Computed values

Formula, System, Theory, Remark, Electronic energy of the entrance-channel complex relative to the separated-reactant asymptote [kJ mol⁻¹], "Relative electronic energy of TS1 (Si–F bond forming, separated reactants = 0) [kJ mol⁻¹]", Electronic energy of INT1 (adduct) relative to the isolated reactants [kJ mol⁻¹], Electronic energy of the post-cleavage intermediate Int2 (new ligand on the central atom) relative to the separated-reactant asymptote [kJ mol⁻¹], "Relative electronic energy of TS3 (transfer of 2 H, separated reactants = 0) [kJ mol⁻¹]", Relative electronic energy of the product complex (separated reactants set to zero) [kJ mol⁻¹]
the aqueous cleavage of the Si-Ge bond of Si(GeH3)2(OH)-GeH3 (a cluster model of SiGe) by HF2⁻ with NH4⁺, "3 further explicit waters, etchant at 1 mol/L, its parts already together, associative path", ωB97M-V/SMD//B3LYP-D4, this method missed its lab check, -40.5, -8.1, -20.4, -8.3, 8.5, -121.2